Within r2SCAN+rVV10, a surface Mo atom (bonded to 10 Mo, and to 2 C of the adsorbate; 0.1 Å above the adsorbate-free surface's top heavy atom) beside reacted PhSH (split into C6H5S (on Mo) and H (on Mo)) on clean Mo(110) (coverage 0.89 × 10¹⁴ cm⁻²) (remark: other products may be lower) is found to have a shortest bond length Mo-Mo of 2.71 Å, a longest bond length Mo-Mo of 3.17 Å, a shortest bond length Mo-C (to the adsorbate) of 2.23 Å and a longest bond length Mo-C (to the adsorbate) of 2.55 Å.